Computed values

DFT (r2SCAN) predicts that CdSiF6 (space group R-3) has a computed lowest direct band-gap energy E_dir of 6.137 eV.
MN12-SX predicts that magnesium hexafluorogermanate (MgGeF6) (space group P-31c) has a computed lowest direct band-gap energy E_dir of 8.548 eV and a median optical excitation energy of 17.97 eV.
hybrid DFT (HSE06) predicts that InSbF6 (space group C2/m) (remark: doubtful: the cell may not be fully relaxed) has a computed lowest direct band-gap energy E_dir of 4.791 eV and a direction-averaged hole mass mh (harmonic mean) of 1.052 m0.
HSEsol gives AgSeO3 (space group P21/m) a computed lowest direct band-gap energy E_dir of 1.929 eV.